Calculated properties

At the GGA-PBEsol level, Sr4As2O [I4/mmm] (on the lattice of Sr4P2O) shows a calculated E_g (direct) of 1.131 eV.
At the HSE06@PBE level, Hf3ZrO8 [I-42m, #121] shows a calculated E_g (direct) of 6.455 eV.
At the revPBE level, Ge2SSe3 [C2] (+2% biaxial strain in the (100) plane, other dimensions held) shows a calculated E_g (direct) of 1.909 eV.
According to HSE06@PBE, GeC5Si2 [Cm, #8] (+2% uniaxial strain along [100]) has a calculated E_g (direct) of 2.528 eV.